First-principles data

crystal	space group	system	functional	lowest optical phonon at the zone centre (negative if imaginary) [cm⁻¹]
WPt2Cu	P4/mmm	-1.5% biaxial strain in the (100) plane	DFT (PBEsol)	105.5